Formula  Space group  Method  Remark  Result
Ag3TcCl7  Cm, no. 8  r²SCAN+rVV10  -  hole effective mass along [010] 1.8 m_0; hole eff. mass (10° from [101]) 3.9 m_0; hole eff. mass (7° from [10−1]) 6.3 m_0
GaZrF5  C2/c  DFT-r2SCAN  -  average electron effective mass 4.70 m_0
Ti2PdAl3  P63/mmc, no. 194  DFT-r2SCAN  metallic, and in good metals electrons carry most of the heat  ratio of bulk to shear moduli (K/G) 1.50; longitudinal elastic wave velocity (vl) 7.09 km/s; speed of sound (transverse waves) 4.21 km/s; vm 4.67 km/s; TD 554 K; minimum phonon thermal conductivity 1.4 W/mK
La2Pt4Al3  Cmce, no. 64  DFT-r2SCAN  -  bare conduction-electron plasma energy Ep 2.72 eV; smallest eigenvalue of the unscreened plasma frequency tensor 2.43 eV; lowest plasmon energy ħω_pl 14.61 eV; −ε1/ε2 at 633 nm 0.12; solar absorptance at zero transmittance 42 %; visible transmittance T_vis at a film thickness of 10 nm 30 %
YScPt2  Amm2, no. 38  DFT-r2SCAN  -  real part of the dielectric function at 633 nm 5.6; ε″(633 nm) 17
NaEuHgSb  F-43m, no. 216  r²SCAN+rVV10  -  net magnetization 0.74 T
NiIr2O6  P42/mnm, no. 136  r²SCAN+U  -  atomic volume 10 Å³/atom
LiTlIrF6  C2/c, no. 15  DFT-HSE06  -  calculated smallest valence-to-conduction band separation at the same k-point 2.07 eV
Cs2SnNb6Cl18  R-3  r²SCAN+rVV10  -  mean Bader atomic volume of cesium 34.9 Å^3; mean Bader atomic volume of tin 22.0 Å^3; mean Bader atomic volume of niobium 13.8 Å^3; mean Bader atomic volume of chlorine 27.4 Å^3
CaMn2(P2O7)2  P1, no. 1  r²SCAN+U  -  energy above the convex hull 86 meV/atom; ρ 3.10 g/cm³
Cu3FeS4  P-43m, no. 215  DFT-r2SCAN  -  net spin moment 0.4 μB/atom
Ti2CoGa3  P63/mmc, no. 194  DFT-r2SCAN  -  net magnetization 0.37 T; spin polarisation P(EF) 9 %